Simulation summary

compound, case, functional, remark, result
amorphous oxide with a metal composition of In:Ga:Zn = 3:1:1, "In atom (bonded to 6 O; 3.53 Å from the defect) at an O vacancy holding two H (charge 0; as two H on metals; the missing O was bonded to 4 In; nearest metals In at 2.1 Å, In at 2.2 Å, In at 2.4 Å, In at 2.6 Å and In at 3.8 Å)", r2SCAN meta-GGA, "such values missed their lab check, which had only other elements; a learned potential made the glass; the structure isn't a minimum in HSE06", quadrupole coupling C_Q of ¹¹⁵In 254 MHz; field-gradient asymmetry η 0.87
N vacancy in the near-interface region of Si3N4 on polar-face GaN, "2.2 Å into amorphous Si3N4 from interface 2 (N face, (000-1), of GaN), site bonded to 3 Si", HSE06 hybrid DFT, one site in one model; this method missed its lab check, isotropic Si-29 hyperfine coupling of the atom with the most spin (charge state 0) -575.5 MHz